Simulation summary

formula; system; method; remark; vertical optical transition energy for electron ionization at q = -5 [eV]
monoclinic HfO2; Rh_{Hf} defect, overall spin moment 1 μB when the defect charge is -4, 0 μB when it is -5; HISS; "one charge is never the lowest (negative U); such values missed their lab check"; 1.75